Within GGA-PBEsol, InO4Ru (No. 14) (+1.5% isotropic strain within the (001) plane) is found to have a net magnetization of 0.2 μB per atom.